Calculated properties

Compound	Symmetry	Case	Functional	Remark	Result
BaSiCl6	Fm-3m	-	r2SCAN meta-GGA	-	effective mass of electrons 0.59 m0
TiVCr2N4	Pmm2	-	PET-OMat-S (machine-learned potential)	-	min. optical phonon freq. at Γ (imag. as negative) -161.4 1/cm
HfZr2NiSi4	Pm	-	MACE-MPA-0 (machine-learned potential)	-	incompressibility 129 GPa
BeHg3Se3Te	Amm2	-	r2SCAN-L	-	V/N 28.1 Å³/atom
BaSrZn2Sn2	P-3m1	-	DFT (PBEsol)	-	V/N 28.7 Å³/atom
VMnCoNi	Pmmm	-	r2SCAN meta-GGA	doubtful: it relaxed to a cell whose proportions differ from the given one's by over 8%	density of electronic states g(E) within roughly 0.2 eV on either side of the Fermi level 0.582 states/eV per atom; average Fermi velocity 3.199 10⁵ m/s; spin polarisation of the electronic states near the Fermi level -82.58 %; Hill shear modulus 83.08 GPa; polycrystalline Young's modulus (Hill) 211.5 GPa; largest atomic spin magnetic moment 3.242 Bohr magnetons
SrTa2O6	P-31m	-	HSE06 hybrid DFT	-	unit-cell parameter a 5.312 Å; unit-cell edge length c 5.344 Å; calculated density 6.937 g/cm³; average nearest-neighbor distance 2.050 Å; shortest center-to-vertex distance in the O coordination polyhedron 1.985 Å; largest O–ligand distance in the first coordination shell 1.985 Å
HfFeIr2Co2Al2	P-4m2	-	r2SCAN meta-GGA	-	magnetic moment 0.75 μ_B/atom
Ba2Au3In4Ga	P-4m2	-1.5% isotropic strain within the (100) plane	r2SCAN+rVV10	-	calculated band gap Eg 0.00 eV
Cl	Pbca	-	HSE06+D3	-	effective mass of electrons 2.76 m0
Zr5In2Cd	I4/mmm	-	DFT (PBEsol)	-	heat of formation -0.25 eV atom⁻¹
BaCdAsF	P4/nmm	+1.5% axial strain along [001] at fixed cross-section	DFT (PBEsol)	-	effective mass of electrons 0.25 m0
Sr4MgTe5	I4/mmm	-	AM05	doubtful: it includes the strain energy of another functional's geometry	heat of formation -1.56 eV atom⁻¹
Rb3OsSe4	I4/mmm	-	r2SCAN meta-GGA	doubtful	V/N 32.8 Å³/atom
V2NbCo3	P4/mmm	-	SevenNet-0 (machine-learned potential)	doubtful: it relaxed to a cell whose proportions differ from the given one's by over 8%	Hill shear modulus 25.84 GPa; polycrystalline Young's modulus (Hill) 73.70 GPa; C11 169.0 GPa; C12 158.5 GPa; C13 166.6 GPa; C33 206.0 GPa
Ba4Li8SnBiAs6	I-42m	-	GAM	-	density of electronic states g(E) within roughly 0.4 eV on either side of the Fermi level 0.438 states/eV per atom